First-principles data

According to GGA-PBEsol, LaSbO4 (Cmc21) has a ΔEf of -2.39 eV/atom.
At the r²SCAN level, orthorhombic BaSrTiSnO₆ (#47) shows a ΔEf of -2.98 eV/atom.
At the GGA-PBEsol level, cubic ordered Hf₀.₂₅Zr₀.₇₅N (#221) shows a ΔEf of -1.97 eV/atom.
According to PBEsol+D3, orthorhombic MgSiN2 (Pna21) (remark: doubtful: it includes the strain energy of another functional's geometry) has a ΔEf of -1.34 eV/atom.
According to GGA-PBE, rhombohedral In₂Ga₄AlSb₇ (#160) has a ΔEf of -0.13 eV/atom.
According to PET-OMat-S (machine-learned potential), Mo2Pt3Pd (Pmm2) has a ΔEf of -0.32 eV/atom.
At the PW91 level, BaSrHf2O6 (Imm2) (remark: doubtful: it includes the strain energy of another functional's geometry) shows a ΔEf of -3.49 eV/atom.
At the PBE+D3(BJ) level, a two-dimensional crystal of rhombohedral ordered InSe₀.₅S₀.₅ (#160) (1 layer) shows a ΔEf of -0.46 eV/atom.
At the GGA-PBEsol level, triclinic SnGe₂CSi₈ (#1) shows a ΔEf of 0.18 eV/atom.
According to rVV10, monoclinic ordered GeS₀.₅Se₀.₅ (#11) has a ΔEf of -0.34 eV/atom.
According to r2SCAN+SOC, Sc3InGa2N6 (Cm) (remark: doubtful: it includes the strain energy of another functional's geometry) has a ΔEf of -1.09 eV/atom.
According to PBE+D3(BJ), trigonal HfSTe (#156) has a ΔEf of -1.25 eV/atom.
According to LAK, WMo3S5Se3 (Pm) (remark: doubtful: it includes the strain energy of another functional's geometry) has a ΔEf of -0.81 eV/atom.
According to r²SCAN, Sr2GaSbO6 (I4/m) has a ΔEf of -2.47 eV/atom.
At the GGA-PBE level, tetragonal Sr₂CuO₄ (#139) shows a ΔEf of -1.80 eV/atom.
According to LDA, Sc8AlInN10 (P-1) (remark: doubtful: it includes the strain energy of another functional's geometry) has a ΔEf of -2.02 eV/atom.
According to r²SCAN, cubic NbC (remark: doubtful: it includes the strain energy of another functional's geometry) has a ΔEf of -0.70 eV/atom. When it is measured, the formation enthalpy is -138 kJ/mol (298 K).
At the GGA-PBE level, monoclinic Pb₆Sn₄Se₃STe₆ (#5) (remark: doubtful: it includes the strain energy of another functional's geometry) shows a ΔEf of -0.38 eV/atom.
At the GGA-PBE level, NbTe4 (P4/mcc) shows a ΔEf of -0.32 eV/atom.
According to LDA, monoclinic Co₃Ni₂Si₁₀ (#12) (remark: doubtful: it includes the strain energy of another functional's geometry) has a ΔEf of -0.48 eV/atom.
At the rVV10 level, monoclinic ordered Bi₂S₁.₅Se₁.₅ (#6) shows a ΔEf of -0.43 eV/atom.
According to RPBE, MgScGaO4 (R3m) (remark: doubtful: it includes the strain energy of another functional's geometry) has a ΔEf of -2.52 eV/atom.
According to LDA, monoclinic HfZrTiSe₆ (#8) (remark: doubtful: it includes the strain energy of another functional's geometry) has a ΔEf of -1.31 eV/atom.
At the GGA-PBEsol level, tetragonal Th₃Si₂ (#127) shows a ΔEf of -0.69 eV/atom. In the lab, it shows a formation enthalpy of -279.6 kJ/mol (298 K).
According to r²SCAN, orthorhombic ordered Ta₀.₂₅Nb₀.₇₅N (#25) has a ΔEf of -1.34 eV/atom.
At the GGA-PBE level, monoclinic Fe₂CoNi₂ (#8) shows a ΔEf of -0.01 eV/atom.
At the GGA-PBEsol level, K4SnSiO6 (P21/m) shows a ΔEf of -1.97 eV/atom.
At the SevenNet-0 (machine-learned potential) level, monoclinic Li₅ReO₆ (#12) shows a ΔEf of -1.98 eV/atom.
According to SevenNet-0+D3(BJ) (machine-learned potential), monoclinic YScTaNbO₈ (#3) has a ΔEf of -3.21 eV/atom.
At the GGA-PBEsol level, WC-type NbN shows a ΔEf of -1.38 eV/atom. In the lab, NbN (phase not stated) shows a formation enthalpy of -56.2 kcal/mol (298 K).
According to MACE-MPA-0 (machine-learned potential), monoclinic ZrSnS₄ (#12) (remark: doubtful: it includes the strain energy of another functional's geometry) has a ΔEf of -0.90 eV/atom.
At the GGA-PBEsol level, monoclinic Ge₂Sb₂Se₂Te₃ (#8) (remark: doubtful: it includes the strain energy of another functional's geometry) shows a ΔEf of -0.09 eV/atom.